Computed values

When a (11-20) surface slab of HfLa2MgO6 (roughly 11 Å in thickness, outermost O sites occupied by Se) is calculated with HSEsol+SOC, the ionisation energy is 7.51 eV.

We ran r²SCAN on Ni7PtCoPd3 [Pmm2] (remark: doubtful: the cell isn't fully relaxed) and found that its magnetization M is 0.76 Bohr magnetons per atom.